Simulation summary

CdZn$_3$S$_2$Te$_2$ [Pm, monoclinic] | r2SCAN+SOC | theoretical widest band gap in the vicinity of the Fermi level: 0.633 eV | theoretical E$_{LUMO}$ − E$_{HOMO}$: 0.633 eV
Hf$_3$Ni$_4$Si$_4$ (hafnium nickel silicide) [Immm, orthorhombic] | HISS | DOS within ~0.4 eV of E$_F$: 0.228 states/eV per atom
Fe-Pt-Ga compound FePt$_3$Ga [C2/c, monoclinic], (010) face, t$_{film}$ = 14.5 Å | HSEsol | net spin moment: 0.8 μB per atom
Sc$_2$Te (scandium telluride), (100)-cut slab, approx. thickness 8 Å, Hf instead of the outermost Sc | vdW-DF3-opt1 | theoretical band gap: 0.0 eV